GGA-PBE gives tetragonal ReGa2Sn [P42/mnm, No. 136] a density of 9.06 g/cm³, an energy above competing phases of 91 meV/atom and a cohesive energy of 4.04 eV/atom.

HSE06 hybrid DFT gives Ag2Zr5Se11 [C2/m] a calculated band gap of 0.98 eV.

r2SCAN meta-GGA predicts that LiBa2Cd [Fm-3m] has a density of 4.10 g/cm³, an energy above competing phases of 31 meV/atom, a cohesive energy of 1.85 eV/atom and a states at Fermi level of 1.07 per eV per atom.

r²SCAN+U predicts that tetragonal K2V3O8 [P4bm, No. 100] has a bulk modulus of 42 GPa.

r²SCAN+rVV10 predicts that Rb2CuHgBr6 [P1] has a density of 4.75 g/cm³, an energy above competing phases of 39 meV/atom and a cohesive energy of 2.62 eV/atom.

r²SCAN+U predicts that cubic V2SiO4 [Fd-3m, No. 227] has a largest atomic moment of 2.14 μB, a magnetisation of 0.00 T and a lead of parallel spins over the best other order of -349.8 meV per magnetic atom.

r2SCAN meta-GGA predicts that BaCeO3 [Imma] has a density of 6.30 g/cm³, an energy above competing phases of -38 meV/atom and a cohesive energy of 6.33 eV/atom. In the lab, BaCeO3 (tetragonal) shows a density of 6.363 g/cm³.

GGA-PBEsol predicts that orthorhombic Er2TiRe2Si3 [Cmcm, No. 63] (remark: 4f moments left out) has a magnetic moment of 0.00 μB/atom.

r²SCAN+rVV10 gives cubic PdGeS [P213, No. 198] a formation energy of -0.49 eV/atom.

HSE06 hybrid DFT gives orthorhombic AgIO3 [Pnma, No. 62] a calculated band gap of 4.17 eV. As measured, AgIO3 (Pca21) has a band gap of 3.4 eV (approximate value).

r2SCAN meta-GGA gives monoclinic KTiNbO5 [P21/m, No. 11] a magnetic moment of 0.00 μB/atom.

r2SCAN meta-GGA predicts that CuAl2O4 spinel (remark: the magnetic order is undecided) has a magnetic moment of 0.00 μB/atom.